Formula, Space group, Case, Method, Calculated band gap [eV], observed
Cd1 O6 Sr1 Ta1 Y1, F-43m, with the lattice vectors of SrMgYTaO₆, HSE, 3.14, -
L12 NbRu₃, Pm-3m, +2.4% [110] uniaxial strain, SCAN, 0.00, "unstrained NbRu3 (phase not stated): band gap 0 eV (a metal, no gap)"
Cu4P6N12O, I-43m, -, LDA, 0.00, -
Hf2ZrGeO8, Cmmm, -, HSE, 4.17, -